- monoclinic Co4Ge7Si (C2, monoclinic), +0.75% uniaxial deformation along [100]: LDA electronic DOS in a window of about ±0.4 eV centered on the Fermi energy 0.437 states/eV per atom
- tetragonal ScGaAlN3 (I4mm, tetragonal), -2% isotropic strain within the (001) plane: revPBE V/N 10.0 Å³/atom